Calculated properties

Ta3WB4 [Cm, monoclinic]; DFT (PBEsol); E_f -0.77 eV atom⁻¹
FeAl6 [Cmcm, orthorhombic]; MACE-MPA-0 (machine-learned potential); E_f -0.21 eV atom⁻¹